Q: What does harmonic transition-state theory on r2SCAN+rVV10//rev-vdW-DF2 give for the reaction Ru(cymene)(chd)* → Ru(cyclo[CH2CHCHCHCHCH])(cymene)* + H* on Ru(0001) precovered with 3.8 NH per nm² (1.59 nm² cell, chd: 1,3-cyclohexadiene, cymene: p-cymene) (remark: the same calculation in rev-vdW-DF2 missed its lab check on clean surfaces' barriers; may be too fast, as any rise to the separated fragments isn't counted)?
A: The log10 of the forward rate constant in s⁻¹ (200 °C) is 6.9, the log10 of the forward rate constant in s⁻¹ (300 °C) is 8.0 and the log10 of the forward rate constant in s⁻¹ (400 °C) is 8.7.

Task: estimate the harmonic transition-state theory on r2SCAN+rVV10//rev-vdW-DF2 result for the reaction Mo(cyclo[C(CH2)CHCHCHCHCH])* → Mo* + cyclo[C(CH2)CHCHCHCHCH]* on Mo(110) (remark: the same calculation in rev-vdW-DF2 missed its lab check on barriers).
Answer: log10 of the forward rate constant in s⁻¹ (200 °C) 5.8, log10 of the forward rate constant in s⁻¹ (300 °C) 7.0, log10 of the forward rate constant in s⁻¹ (400 °C) 7.9 and log10 of the backward rate constant in s⁻¹ (300 °C, per site at unit coverages) 6.2